Calculated properties

At the PBE level, SiP2O7 in P21/c shows a calculated VBM–CBM gap of 5.33 eV.